Simulation summary

crystal	space group	case	theory	result	experimental value
tetragonal lithium indate	-	(100) surface plane, film 8.7 angstroms in thickness	HSE06@PBE	electron affinity χ 3.36 eV	-
HfVSe4	C2/m	-	PBE+D3(BJ)	cell volume per atom 21.6 A^3/atom	-
Cd3ZnSe2Te2	Cm	-	PET-OMat-S (machine-learned potential)	lowest q = 0 optical phonon frequency ν_opt (minus sign if imaginary) 30.65 cm-1	-
gallium sesquioxide (Ga2O3)	R-3	(11-20) surface plane, film 7.6 angstroms in thickness	HSE06@PBE	theoretical direct gap E_g,dir 3.633 eV	bulk Ga2O3 (β, C2/m): smallest direct gap = 4.9 eV (ARPES)
Ga2AlAsSb2	Imm2	-	PBE+D3(BJ)	theoretical energy band gap 0.19 eV	-
ordered CdS0.8Se0.2	R3m	(11-20) surface plane, film 8.3 angstroms in thickness	r2SCAN meta-GGA	average nearest-neighbour interatomic distance 2.498 angstrom; distance between the top and bottom atomic planes of the slab 7.034 angstrom; minimum distance between any two atoms 2.467 angstrom	-
gold (Au)	Fm-3m	(110) surface plane, film 8.7 angstroms in thickness	PET-OMat-S (machine-learned potential)	E_surf 0.84 J/m^2	Au (Fm-3m): mean surface energy = 1.4 J/m² (solid-vapor)
GaAl3As4	Cm	(010) surface, 8.0 Å film	SevenNet-l3i5 (machine-learned potential)	E_surf 0.60 J/m^2	-